Calculated properties

According to r2SCAN, Ga3Al4N3As4 in Imm2 (shear strain of +6.75% between the [010] and [001] directions) has an average nearest-neighbor distance of 2.151 angstrom, a smallest first-neighbour distance of aluminum of 2.006 angstrom and a longest Al–X distance (X = first-shell neighbor) of 2.415 angstrom.

At the HSE06 level, RbKPb2P2 in P3m1 (on the lattice of RbKPb2As2) shows an average nearest-neighbor distance of 2.952 angstrom and a mean P-site bond distance (CN = 3) of 2.789 angstrom.

According to HSE06, Ba2MgS2Br2 in I4/mmm (+3.6% biaxial strain parallel to (001), zero out-of-plane strain) has an average nearest-neighbor distance of 2.878 angstrom, a smallest first-neighbour distance of magnesium of 2.570 angstrom and a longest Mg–X distance (X = first-shell neighbor) of 2.570 angstrom.

According to r2SCAN, NiLi8 in I4/mmm (remark: doubtful) has an average nearest-neighbor distance of 2.712 angstrom, an a of 8.759 angstrom and a c of 3.980 angstrom.